{"formula": "cubic Sc3YO6", "sg": "Ia-3", "xc": "HSEsol", "theoretical electronic band gap [eV]": 5.41}
{"formula": "Ba2Sr(PO4)2", "sg": "R-3m", "xc": "DD-RSH-CAM", "theoretical fundamental gap at the DD-RSH-CAM level [eV]": 9.27}
{"formula": "tetragonal InPd6Fe", "sg": "P4/mmm", "xc": "r²SCAN", "heat of formation [eV/atom]": -0.31}
{"formula": "monoclinic Ga4Mg2Y", "sg": "C2/c", "xc": "r²SCAN", "modulus of rigidity (G) [GPa]": 34, "elastic modulus (E) [GPa]": 86}